{"formula": "α-quartz SiO₂", "sg": "P3₂21", "case": "N–Ga complex (N_O–Ga_Si), charge -1, spin 1/2, about C1 symmetry, nucleus: Ga with 3 O at 1.81 Å and 1 N at 1.87 Å, part of the defect, 1.87 Å from the atom with the most spin", "xc": "DD-PBE0 on HSE06 geometries", "remark": "the isotropic part lacks core polarization", "isotropic hf interaction constant a of ⁶⁹Ga [MHz]": -134, "⁶⁹Ga anisotropic hyperfine parameter b (A∥ = a + 2b) [MHz]": 4.08}
{"formula": "the gas-phase dissociation VMe → V + CH3", "xc": "r²SCAN-D4//ωB97X-D3(BJ)", "remark": "not checked against measurements; a ground state's spin is unsure", "BDE at 0 K [eV]": 2.73}
{"formula": "a free-standing (001) film of 6 cation layers cut from polar orthorhombic (Pca21) HfO2", "case": "polar axis c, 1×2 cell, with 2 × (OH⁻ added on the positive face and H⁺ added on the negative face), doped with 1 Ba for Hf and 1 O vacancy per 52 Å² cell, dopants in the outermost cation layer at the polarization's negative face", "xc": "one-shot HSE06 on r²SCAN+rVV10 orbitals and geometries", "remark": "not checked against measurements; sensitive to the arrangement of H; the k-mesh can miss a band edge", "ionisation energy of the positively polarised face [eV]": 7.61, "ionization energy of the negative polar surface [eV]": 7.10, "E_vac − E_CBM at the positive polar face [eV]": 2.00, "E_vac − E_CBM at the negative polar face [eV]": 1.50, "theoretical VBM–CBM gap (counting any surface states) [eV]": 5.60}
{"formula": "ZrB2", "sg": "P6/mmm", "case": "Cu migration by the vacancy mechanism, on Zr's site, paired with a vacancy of Zr", "xc": "optB86b-vdW on r²SCAN geometries", "remark": "the same calculation in r2SCAN missed its lab check; may not be converged with the cell's size; an upper bound", "diffusion activation energy at constant vacancy concentration [eV]": 4.22}
{"formula": "cyclo[CH(SiH₃)CHCHCHCH]* + * → cyclo[CH(SiH₂)CHCHCHCH]* + H* on CoSi₂(110) (Co/Si-terminated)", "xc": "harmonic transition-state theory on r²SCAN+rVV10//rev-vdW-DF2", "remark": "the same calculation in rev-vdW-DF2 missed its lab check on barriers; it probably has a faster way to split; DFT didn't follow the whole path", "base-10 logarithm of the forward reaction rate constant in s⁻¹ at 200 °C": 10.0, "base-10 logarithm of the forward reaction rate constant in s⁻¹ at 300 °C": 10.4, "base-10 logarithm of the forward reaction rate constant in s⁻¹ at 400 °C": 10.6, "lg(k_rev/s⁻¹) at 300 °C, site-normalised, unit coverages": 3.5, "log10 of the reaction probability per gas-surface collision at 300 °C": 0.0}
{"formula": "O vacancy near the interface in HfO₂/SiO₂/Si(110)", "case": "1.0 Å into the amorphous SiO2 from interface 2, the first interface of SiO2 with HfO2, at a site bonded to 2 Hf + 1 Si", "xc": "HSE", "remark": "one site in one model", "net spin moment of the cell at charge 0 [μ_B]": 0.00, "closest Si···Hf approach across the vacancy at charge state 0 [Å]": 2.71}
{"formula": "interstitial tungsten embedded within a suspended 2H-phase WS₂ monolayer subjected to 2% equibiaxial compression", "xc": "HSE", "most stable charge state for EF at midgap [e]": 0.00, "maximum stable charge state [e]": 1, "minimum stable charge state [e]": 0.00}
{"formula": "dissociative electron capture by gaseous SiH₃ to give SiH₂⁻ and atomic hydrogen", "xc": "PBE0-D3(BJ)//ωB97X-D3(BJ)", "remark": "not checked against measurements", "thermodynamic energy threshold E_thr at 0 K [eV]": 1.79}